DFT results

C on O's site with added F near the interface of amorphous SiO2 on amorphous InGaZnO4 (model 2), 2.0 Å into the amorphous InGaZnO4 from interface 1 | r²SCAN (remark: one site in one model; includes a wider rearrangement of the stack; an unsure charge correction; not checked against measurements) | binding energy (positive if bound) relative to interstitial F 7.0 Å into the amorphous InGaZnO4 (Fermi level at the VBM of amorphous InGaZnO4) -0.23 eV | binding energy (positive if bound) relative to interstitial F 7.0 Å into the amorphous InGaZnO4 (Fermi level at mid-gap of amorphous InGaZnO4) 0.32 eV | binding energy (positive if bound) relative to interstitial F 7.0 Å into the amorphous InGaZnO4 (Fermi level at the CBM of amorphous InGaZnO4) 0.32 eV